Calculated properties

| compound | system | functional | remark | r‡(H–Cl) for the reacting atoms [angstrom] | r‡(Hf–O) for the reacting atoms [angstrom] | r‡(O–H) for the reacting atoms [angstrom] | r‡(Hf–Cl) for the reacting atoms [angstrom] |
|---|---|---|---|---|---|---|---|
| amorphous SiO2 with 4.1 OH per nm² | reaction O-H* + HfCp2Cl2 → O-Hf(C5H5)2Cl* + HCl (HfCp2Cl2 = dichlorobis(cyclopentadienyl)hafnium) at a full inhibitor layer of (dimethylamino)trimethylsilane (bound by SiMe3(NMe2) + H* → SiC3H9* + C2H7N; 2.8 per nm²), 1.45 nm² cell | r2SCAN+rVV10 | one patch of a glass that a learned potential made; the slab has a lower form | 1.73 | 2.39 | 1.05 | 3.57 |